Simulation summary

* ZrHCl3* → ZrCl3* + H* over the clean Al-terminated D023-ZrAl3(110) surface: rev-vdW-DF2 (remark: this method missed its lab check) activation barrier from the adsorbed reactant 0.72 eV
* CH3CH(CH2)NC(CH3)NC(CH3)CH3(a) → CH3C(CH3)NC(CH3)NCH(CH2)CH2(a) + H(a) on the Al-terminated (100) face of NiAl: rev-vdW-DF2 (remark: this method missed its lab check) activation barrier from the adsorbed reactant 1.14 eV